* corundum (aluminum(III) oxide), P_O, charge 0, C2 symmetry: RPBE at r2SCAN's lattice average P–Al bond length over 2 bonds to the defect P 2.102 angstrom